DFT results

HSE06 predicts that TbCuS2 in P2_1/c, no. 14 (remark: 4f levels left out) has a calculated minimum vertical gap between the valence and conduction bands of 2.18 eV. r²SCAN+rVV10 gives RbLaIn4I8 in I-4, no. 82 a calculated minimum vertical gap between the valence and conduction bands of 2.17 eV. r²SCANh gives Mg2Ti3O8 in C2/m, no. 12 a calculated minimum vertical gap between the valence and conduction bands of 4.12 eV, a density of 3.75 g cm⁻³ and a formation energy with respect to competing phases of 61 meV atom⁻¹. revTPSS predicts that InTi2O5 in P2/m, no. 10 has a calculated minimum vertical gap between the valence and conduction bands of 1.80 eV. HSE06 predicts that Ba3Al6Si2O16 in P1, no. 1 has a calculated minimum vertical gap between the valence and conduction bands of 6.11 eV and a calculated band gap in the presence of spin-orbit coupling of 6.06 eV. HSE06 gives KCaVO4 in P-1, no. 2 a calculated minimum vertical gap between the valence and conduction bands of 5.57 eV, a density of 2.45 g cm⁻³ and a formation energy with respect to competing phases of 23 meV atom⁻¹. HSE06 predicts that ZnBe3Se4 in I-42m, no. 121 has a calculated minimum vertical gap between the valence and conduction bands of 3.54 eV and a calculated band gap in the presence of spin-orbit coupling of 3.39 eV. r²SCAN+U predicts that iron(II) oxide (FeO) in C2/c, no. 15 has a calculated minimum vertical gap between the valence and conduction bands of 1.80 eV.